First-principles data

Formula; Symmetry; Case; Method; Remark; Result
cubic scandia; -; Cr substituting for Sc, Wyckoff 8a site, 6-fold coordinated by O, mean neighbour distance 2.12 Å; DD-RSH-CAM; this method missed its lab check on levels; "zero phonon line (hole capture at charge -1) 5.41 eV; relaxation energy (hole capture at charge -1) 1.75 eV; mean phonon energy (hole capture at charge -1) 60 meV; lower bound on the Huang Rhys factor (hole capture at charge -1) 29.2; classical barrier to nonradiative capture (hole capture at charge -1) 1.90 eV; emission peak if radiative (hole capture at charge -1) 3.65 eV"
2H-tungsten disulfide; P6_3/mmc; interstitial Mn atom; DD-RSH-CAM; "a lower state may be missing; this method missed its lab check on levels"; "zero phonon line (hole capture at charge +1) 1.04 eV; relaxation energy (hole capture at charge +1) 0.01 eV; emission peak if radiative (hole capture at charge +1) 1.02 eV; emission width at 300 K (hole capture at charge +1) 0.06 eV"
C; Fd-3m; N on C's site; r2SCAN with HSE06 band edges; this method missed its lab check on levels; "zero phonon line (hole capture at charge 0) 3.37 eV; relaxation energy (hole capture at charge 0) 1.12 eV; mean phonon energy (hole capture at charge 0) 75 meV; lower bound on the Huang Rhys factor (hole capture at charge 0) 15.0; classical barrier to nonradiative capture (hole capture at charge 0) 1.12 eV; emission width at 300 K (hole capture at charge 0) 0.72 eV"
wurtzite gallium nitride; P6_3mc; interstitial Cu atom; DD-RSH-CAM; "not converged with the cell's size; a lower state may be missing; this method missed its lab check on levels"; "zero phonon line (electron capture at charge +2) 3.02 eV; relaxation energy (electron capture at charge +2) 0.75 eV; mean phonon energy (electron capture at charge +2) 69 meV; lower bound on the Huang Rhys factor (electron capture at charge +2) 11.0; classical barrier to nonradiative capture (electron capture at charge +2) 1.70 eV; emission peak if radiative (electron capture at charge +2) 2.27 eV"
cubic boron nitride; -; interstitial Fe atom; r2SCAN with HSE06 band edges; a lower state may be missing; "zero phonon line (electron capture at charge +2) 3.15 eV; relaxation energy (electron capture at charge +2) 0.58 eV; mean phonon energy (electron capture at charge +2) 130 meV; lower bound on the Huang Rhys factor (electron capture at charge +2) 4.4; classical barrier to nonradiative capture (electron capture at charge +2) 2.86 eV; emission width at 300 K (electron capture at charge +2) 0.65 eV"
HfZrO4; P21; Cr on Hf's site, an ordered alloy; HSE06; this method missed its lab check on levels; "zero phonon line (electron capture at charge 0) 4.09 eV; relaxation energy (electron capture at charge 0) 1.31 eV; mean phonon energy (electron capture at charge 0) 75 meV; lower bound on the Huang Rhys factor (electron capture at charge 0) 17.4; classical barrier to nonradiative capture (electron capture at charge 0) 1.48 eV; emission peak if radiative (electron capture at charge 0) 2.78 eV"
zinc-blende gallium antimonide; -; Ti substituting for Ga; r2SCAN+rVV10 with HSE06 band edges; "an unsure finite-size correction; this method missed its lab check on levels"; zero phonon line (hole capture at charge -1) 0.60 eV
InAl7N8; Cm; interstitial Ti atom, ordered phase of the alloy; HSE06; "a lower state may be missing; this method missed its lab check on levels"; "zero phonon line (electron capture at charge +3) 2.35 eV; relaxation energy (electron capture at charge +3) 0.81 eV; mean phonon energy (electron capture at charge +3) 87 meV; lower bound on the Huang Rhys factor (electron capture at charge +3) 9.4; classical barrier to nonradiative capture (electron capture at charge +3) 0.73 eV; emission peak if radiative (electron capture at charge +3) 1.54 eV"
cubic boron phosphide; -; Mo substituting for B; HSE06; -; "zero phonon line (electron capture at charge +1) 1.21 eV; relaxation energy (electron capture at charge +1) 0.12 eV; mean phonon energy (electron capture at charge +1) 67 meV; lower bound on the Huang Rhys factor (electron capture at charge +1) 1.8; classical barrier to nonradiative capture (electron capture at charge +1) 2.49 eV; emission peak if radiative (electron capture at charge +1) 1.09 eV"
zinc-blende indium phosphide; F-43m; Cr substituting for In; DD-RSH-CAM; "may be too deep; this method missed its lab check on levels"; zero phonon line (electron capture at charge 0) 0.87 eV
orthorhombic YF3; Pnma; Ge on Y's site; DD-RSH-CAM; this method missed its lab check on levels; "zero phonon line (hole capture at charge -2) 10.79 eV; relaxation energy (hole capture at charge -2) 2.06 eV; mean phonon energy (hole capture at charge -2) 40 meV; lower bound on the Huang Rhys factor (hole capture at charge -2) 52.1; classical barrier to nonradiative capture (hole capture at charge -2) 9.23 eV; emission peak if radiative (hole capture at charge -2) 8.73 eV"
indium gallium zinc oxide (ZnInGaO4); R3m; W substituting for Ga; DD-RSH-CAM; -; "zero phonon line (hole capture at charge +2) 2.96 eV; relaxation energy (hole capture at charge +2) 1.10 eV; mean phonon energy (hole capture at charge +2) 87 meV; lower bound on the Huang Rhys factor (hole capture at charge +2) 12.6; classical barrier to nonradiative capture (hole capture at charge +2) 0.79 eV; emission peak if radiative (hole capture at charge +2) 1.87 eV"
diamond cubic Si; Fd-3m; interstitial Mo; HSE06; "a lower state may be missing; this method missed its lab check on levels"; "zero phonon line (electron capture at charge +1) 0.83 eV; relaxation energy (electron capture at charge +1) 0.09 eV; mean phonon energy (electron capture at charge +1) 37 meV; lower bound on the Huang Rhys factor (electron capture at charge +1) 2.4; classical barrier to nonradiative capture (electron capture at charge +1) 1.49 eV; emission peak if radiative (electron capture at charge +1) 0.74 eV"
GeSi3; P-4m2; Ta substituting for Ge, ordered phase of the alloy; DD-RSH-CAM; this method missed its lab check on levels; "zero phonon line (electron capture at charge +1) 0.60 eV; relaxation energy (electron capture at charge +1) 0.29 eV; mean phonon energy (electron capture at charge +1) 15 meV; classical barrier to nonradiative capture (electron capture at charge +1) 0.09 eV; emission peak if radiative (electron capture at charge +1) 0.31 eV; emission width at 300 K (electron capture at charge +1) 0.29 eV"
trigonal lithium niobate; -; Cr substituting for Nb; r2SCAN with HSE06 band edges; "a charge may not be stable; this method missed its lab check on levels"; "zero phonon line (electron capture at charge 0) 2.53 eV; relaxation energy (electron capture at charge 0) 1.03 eV; mean phonon energy (electron capture at charge 0) 80 meV; lower bound on the Huang Rhys factor (electron capture at charge 0) 12.9; classical barrier to nonradiative capture (electron capture at charge 0) 0.54 eV; emission width at 300 K (electron capture at charge 0) 0.71 eV"
zinc-blende aluminum arsenide; -; interstitial Ag atom; r2SCAN with HSE06 band edges; a lower state may be missing; "zero phonon line (hole capture at charge 0) 1.91 eV; relaxation energy (hole capture at charge 0) 0.12 eV; emission width at 300 K (hole capture at charge 0) 0.19 eV"
wurtzite AlN; P63mc; Bi on Al's site; r2SCAN with HSE06 band edges; -; "zero phonon line (electron capture at charge +1) 2.95 eV; relaxation energy (electron capture at charge +1) 0.66 eV; mean phonon energy (electron capture at charge +1) 84 meV; lower bound on the Huang Rhys factor (electron capture at charge +1) 7.8; classical barrier to nonradiative capture (electron capture at charge +1) 2.01 eV; emission width at 300 K (electron capture at charge +1) 0.57 eV"
3R-molybdenum disulphide; -; interstitial P atom; r2SCAN+rVV10 with HSE06 band edges; a lower state may be missing; "zero phonon line (electron capture at charge 0) 1.20 eV; relaxation energy (electron capture at charge 0) 0.15 eV; mean phonon energy (electron capture at charge 0) 37 meV; lower bound on the Huang Rhys factor (electron capture at charge 0) 4.1; classical barrier to nonradiative capture (electron capture at charge 0) 1.86 eV; emission width at 300 K (electron capture at charge 0) 0.22 eV"
rhombohedral aluminium fluoride; -; interstitial W atom; r2SCAN with HSE06 band edges; "a lower state may be missing; an unsure finite-size correction"; "zero phonon line (electron capture at charge +3) 6.54 eV; relaxation energy (electron capture at charge +3) 3.13 eV; mean phonon energy (electron capture at charge +3) 44 meV; lower bound on the Huang Rhys factor (electron capture at charge +3) 72.0; classical barrier to nonradiative capture (electron capture at charge +3) 0.93 eV; emission width at 300 K (electron capture at charge +3) 1.05 eV"
alpha-silicon nitride; -; Ta substituting for Si, 6c Wyckoff site, 4 N neighbors, mean distance 1.74 Å; HSE06; this method missed its lab check on levels; "zero phonon line (hole capture at charge 0) 3.45 eV; relaxation energy (hole capture at charge 0) 0.67 eV; mean phonon energy (hole capture at charge 0) 112 meV; lower bound on the Huang Rhys factor (hole capture at charge 0) 5.9; classical barrier to nonradiative capture (hole capture at charge 0) 2.90 eV; emission peak if radiative (hole capture at charge 0) 2.78 eV"
α-quartz germania; -; Fe substituting for Ge; r2SCAN with HSE06 band edges; this method missed its lab check on levels; "zero phonon line (hole capture at charge -1) 2.92 eV; relaxation energy (hole capture at charge -1) 0.99 eV; mean phonon energy (hole capture at charge -1) 70 meV; lower bound on the Huang Rhys factor (hole capture at charge -1) 14.1; classical barrier to nonradiative capture (hole capture at charge -1) 0.95 eV; emission width at 300 K (hole capture at charge -1) 0.66 eV"
GeAsSe; Pnna; H substituting for Se; DD-RSH-CAM; "a charge may not be stable; this method missed its lab check on levels"; "zero phonon line (electron capture at charge +1) 1.29 eV; relaxation energy (electron capture at charge +1) 0.73 eV; mean phonon energy (electron capture at charge +1) 12 meV; lower bound on the Huang Rhys factor (electron capture at charge +1) 63.4; classical barrier to nonradiative capture (electron capture at charge +1) 0.11 eV; emission peak if radiative (electron capture at charge +1) 0.56 eV"
anatase TiO2; I41/amd; Rh on Ti's site; DD-RSH-CAM; -; "zero phonon line (hole capture at charge -1) 2.39 eV; relaxation energy (hole capture at charge -1) 0.91 eV; mean phonon energy (hole capture at charge -1) 78 meV; lower bound on the Huang Rhys factor (hole capture at charge -1) 11.7; classical barrier to nonradiative capture (hole capture at charge -1) 0.60 eV; emission peak if radiative (hole capture at charge -1) 1.48 eV"
GaAl7N8; Cm; Zn on Ga's site, an ordered alloy; r2SCAN with HSE06 band edges + a polaron self-interaction correction; this method missed its lab check on levels; "zero phonon line (electron capture at charge 0) 3.98 eV; relaxation energy (electron capture at charge 0) 0.53 eV; mean phonon energy (electron capture at charge 0) 76 meV; lower bound on the Huang Rhys factor (electron capture at charge 0) 6.9; classical barrier to nonradiative capture (electron capture at charge 0) 5.65 eV; emission width at 300 K (electron capture at charge 0) 0.50 eV"